Compound, Space group, Case, Theory, Remark, E_f [eV]
rhombohedral BaBi3Pd2, "R-3m, rhombohedral", "neutral native Bi interstitial, 24-atom cell, from the pure elements", PET-OMAD-S (machine-learned potential), -, 0.2
rhombohedral Ti2V11, "R-3m, rhombohedral", "neutral vanadium vacancy defect (16-fold site), 52-atom cell, V-rich", DFT-r2SCAN, -, 4.9
triclinic Mo4SSe3Te4, "P1, triclinic", "neutral Te vacancy defect (site 4 of 4), 24-atom cell, from the pure elements", PET-OMat-S (machine-learned potential), doubtful: it includes the strain energy of another functional's geometry, 2.2
tetragonal Pd5Zr3, "P4/mmm, tetragonal", "neutral Zr vacancy defect (14-fold site), 32-atom cell, Zr-rich", DFT-r2SCAN, -, 3.0